First-principles data

| Crystal | Space group | Functional | Formation energy [eV/atom] |
|---|---|---|---|
| Cr2Ni5Ru | Immm | DFT (r2SCAN) | 0.05 |